We ran rev-vdW-DF2 on neutral H in an interstitial position (H<sub>i</sub>) in Sb<sub>4</sub>SeTe<sub>5</sub> in P-1 (periodic cell with 30 atoms) and found that its largest shift of a host atom is 0.156 Å.

We ran r²SCAN on a neutral H interstitial in SrAgAs in P63/mmc (24-atom cell) and found that its largest shift of a host atom is 0.291 Å.

We ran r2SCAN+D3(BJ) on the neutral Se self-interstitial (Se<sub>i</sub>) in Cu<sub>2</sub>SeTe in Pmm2 (periodic cell with 32 atoms) and found that its largest shift of a host atom is 0.432 Å.

We ran PBE on the neutral O self-interstitial (O<sub>i</sub>) in CuIn<sub>2</sub>O<sub>4</sub> in Fd-3m (periodic cell with 28 atoms) and found that its largest shift of a host atom is 0.367 Å.

We ran PBEsol on neutral H in an interstitial position (H<sub>i</sub>) in CuPt-ordered InAlP<sub>2</sub> in R3m (periodic cell with 28 atoms) and found that its largest shift of a host atom is 0.754 Å.

When a neutral C interstitial in Y2BiO2 in I4/mmm (under -0.75% of biaxial strain in the (001) plane (on the ordered crystal's own axes), 25-atom cell) is calculated with PBEsol, the largest shift of a host atom is 0.326 Å.

We ran PBE on neutral O in an interstitial position (O<sub>i</sub>) in alpha-cadmium indium selenide (periodic cell with 28 atoms) and found that its largest shift of a host atom is 0.536 Å.

When the neutral Mo self-interstitial (Mo<sub>i</sub>) in Mo<sub>3</sub>Fe<sub>3</sub>N in Fd-3m (periodic cell with 28 atoms) is calculated with PBE (remark: not the ground state), the largest shift of a host atom is 0.293 Å.